- interstitial O in amorphous InGaZnO4, at a site where it rests at charge 0 as a peroxide ion, with O bonded to Ga at 1.91 Å, In at 2.13 Å, and O bonded to In at 2.19 Å, In at 2.33 Å: r²SCAN (remark: a learned potential made the glass; not checked against measurements, and a related check on crystals missed; the RPA puts such levels lower in energy; one site in one model; includes a lasting rearrangement of the glass) transition level (0/-2) below Ec 0.82 eV